Crystal; Symmetry; Method; Formation energy [eV atom⁻¹]
CdAu2SiTe4; I-42m; DFT-r2SCAN; -0.15
HfRh2Ni; P4/mmm; SevenNet-l3i5 (machine-learned potential); -0.73
GaInPd2; P4/mmm; DFT-r2SCAN; -0.57
In3AuBa; I4mm; DFT (LDA); -0.56